We ran rev-vdW-DF2 on rhombohedral Ge₂Sc₂Te₅ [R3m, #160] and found that its DOS within ~0.2 eV of EF is 0.211 states/eV per atom.